Calculated properties

When Na2Ag2Cl3Br (P4/mmm) is calculated with PBEsol, the E_f is -1.09 eV atom⁻¹.
We ran PBEsol on In2P2S2Te3Se3 (No. 1) and found that its cell volume per atom is 29.0 A^3/atom.